We ran r2SCAN+rVV10 on the removal of one surface atom as IrCl3(g) on initially bare Ir(100), after adsorbing 20.4 Cl per nm² (1.18 nm² cell) (remark: not checked against measurements; a rebuilt layer, which a real surface needn't reach; an upper bound; r2SCAN+rVV10's magnetism here may be an artefact) and found that its removal energy (at the easiest site found, with any ligands taken from the surface) is 2.52 eV. When the removal of one surface atom as H2O(g) on rearranged form of hydroxylated hexagonal La2O3(0001), with OH, after adsorbing 5.0 HCl per nm² (1.20 nm² cell) is calculated with RPBE//r2SCAN+rVV10 (remark: not checked against measurements; a rebuilt layer, which a real surface needn't reach; an upper bound), the removal energy (at the easiest site found, with any ligands taken from the surface) is 1.03 eV. We ran r2SCAN+rVV10 on the removal of one surface atom as SiF4(g) on rearranged form of amorphous SiO2 with F, after adsorbing 4.1 HF per nm² (1.45 nm² cell) (remark: not checked against measurements; a rebuilt layer, which a real surface needn't reach; an upper bound; one patch of a glass that a learned potential made) and found that its removal energy (at the easiest site found, with any ligands taken from the surface) is 1.88 eV. We ran rev-vdW-DF2//r2SCAN+rVV10 on the removal of one surface atom as SiI4(g) on 4H-SiC(000-1) with each top C singly capped by H, 6.1 H per nm² of which are replaced by I (A = 0.98 nm² per surface cell) (remark: not checked against measurements; an upper bound; on the hexagonally stacked one of this polytype's two terraces) and found that its removal energy (at the easiest site found, with any ligands taken from the surface) is 4.16 eV.